{"formula": "Ir(111) surface with a 1/4 ML (2×2) oxygen overlayer in fcc hollow sites", "case": "surface Ir atom (bonded to 9 Ir, and to Cl of the adsorbate; 1.3 Å below the adsorbate-free surface's top heavy atom; one of 3 alike) beside reacted MoOCl4 (split into Cl3MoO (on Ir and O) and Cl (on Ir)), adsorbed at an areal density of 0.98/nm²", "xc": "PBEsol ΔSCF on r2SCAN+rVV10 geometries", "remark": "its lab check passed, but had no case like this; other products may be lower", "EB(Ir 4f7/2) (EF = 0, calibrated to one experimental line) [eV]": 60.56, "binding energy offset of the iridium 4f7/2 photoemission peak from the substrate's own peak [eV]": -0.25}